Within r²SCAN with HSE06 band edges, an Al_{i} center in hexagonal La2O3 (space group P-3m1, No. 164) (remark: a lower state may be missing; a charge may not be stable; a further charge may be stable) is found to have a most positive stable charge state of 3 e and a lower limit of the stable charge states of 1 e.

Interstitial Ar in alpha-GeTe (space group R3m) was studied in DFT-HSE06 (remark: the carriers may be the host's own; a charge may not be stable; a lower state may be missing; the guest may have taken a host atom's site; this method missed its lab check), where its most positive stable charge state equals 0.00 e and its lower limit of the stable charge states equals -2 e.

A K_{i} center in diamond cubic Si (space group Fd-3m, No. 227) was studied in r²SCAN with HSE06 band edges (remark: a lower state may be missing), where its most positive stable charge state equals 1 e and its lower limit of the stable charge states equals 0.00 e.

Within DFT-HSE06, a Zr_{Al} center in wurtzite AlN (space group P63mc, No. 186) (remark: this method missed its lab check) is found to have a most positive stable charge state of 1 e and a lower limit of the stable charge states of -1 e.

A B_{i} center in hexagonal MoTe2 was studied in DD-RSH-CAM (remark: a lower state may be missing; this method missed its lab check), where its most positive stable charge state equals 1 e and its lower limit of the stable charge states equals -1 e.

A Si_{i} center in ferroelectric TaLiO3 was studied in r²SCAN with HSE06 band edges (remark: a lower state may be missing; the guest may have taken a host atom's site; a charge may not be stable; a further charge may be stable), where its most positive stable charge state equals 4 e.

Within DD-RSH-CAM, As on B's site in h-BN (space group P63/mmc) is found to have a most positive stable charge state of 2 e and a lower limit of the stable charge states of -2 e.

Within DD-RSH-CAM, Fe on In's site in zinc-blende InP (space group F-43m) (remark: this method missed its lab check) is found to have a most positive stable charge state of 0.00 e and a lower limit of the stable charge states of -1 e.

A Ni_{i} center in ordered Sc0.125Al0.875N (space group Cm, No. 8) (chemically ordered alloy) was studied in r²SCAN with HSE06 band edges (remark: a lower state may be missing; the carriers may be the host's own; a charge may not be stable), where its most positive stable charge state equals 3 e.

A H_{i} center in romarchite (SnO) was studied in r²SCAN+rVV10 with HSE06 band edges (remark: a further charge may be stable; this method missed its lab check), where its most positive stable charge state equals 1 e and its lower limit of the stable charge states equals 0.00 e.

A Sb_{B} center in zinc-blende BP was studied in DD-RSH-CAM (remark: a further charge may be stable), where its most positive stable charge state equals 2 e and its lower limit of the stable charge states equals 0.00 e.

Within r²SCAN with HSE06 band edges, interstitial Na in wurtzite ZnO (space group P63mc) (remark: a lower state may be missing) is found to have a most positive stable charge state of 1 e and a lower limit of the stable charge states of 0.00 e.

Within r²SCAN with HSE06 band edges, a Si_{As} center in zinc-blende GaAs (space group F-43m, No. 216) (remark: this method missed its lab check) is found to have a most positive stable charge state of 0.00 e and a lower limit of the stable charge states of -1 e.

Within DD-RSH-CAM, a C_{B} center in cubic BAs (remark: a further charge may be stable; this method missed its lab check) is found to have a most positive stable charge state of 1 e and a lower limit of the stable charge states of 0.00 e.

A Mo_{Mg} center in normal spinel Al2MgO4 was studied in DD-RSH-CAM, where its most positive stable charge state equals 4 e and its lower limit of the stable charge states equals -2 e.

Within DD-RSH-CAM, K on Ga's site in β-Ga2O3 (space group C2/m) (on the 4i site with 6 O neighbours at a mean 2.00 Å) (remark: a further charge may be stable) is found to have a most positive stable charge state of 0.00 e.